First-principles data

Formula, Space group, Method, Remark, ΔE_mix vs. Fm-3m Tl2SCl6 and Fm-3m Tl2SBr6 [meV atom⁻¹]
Br3 Cl3 S1 Tl2, "Fmm2, no. 42", PET-OMAD-S (machine-learned potential), doubtful: the cell and its end members may not have kept one structure, 3.561